Simulation summary

With r2SCAN meta-GGA, we obtain for Ba3Hf2PbO9 (space group P-3m1) a heat of formation of -3.08 eV per atom.

Calculations on TlAuI2 (space group C2/m) with r2SCAN meta-GGA yield a lowest optical phonon frequency at Γ (imaginary shown as negative) of 26.56 cm⁻¹, a mean electronic dielectric constant ε_∞ of 5.097 and a mean long-wavelength refractive index of 2.258.

Calculations on tetragonal YSi2 (+3% uniaxial strain along [100], other dimensions held) with PET-OMat-S (machine-learned potential) (remark: without LO-TO splitting) yield a top zone-centre optical mode of 372 cm⁻¹.

Calculations on Cd4Hg2S4TeSe (space group P1) with PBEsol0 yield a calculated minimum vertical band gap of 1.650 eV.

Calculations on GaBNSb (space group Cm) with BEEF-vdW yield a volume per atom of 15.7 Å^3/atom.

Calculations on VPt2Ag (space group P4/mmm) with HSE06 hybrid DFT yield a compression modulus of 193 GPa.

With DFT (PBEsol), we obtain for Sc2Ni2Ge (space group Immm) a DOS within ~0.2 eV of E_F of 0.772 states/eV per atom.

With DFT-LDA, we obtain for Na2TlNbO4 (space group I-42m) a C44 of -4.33 GPa.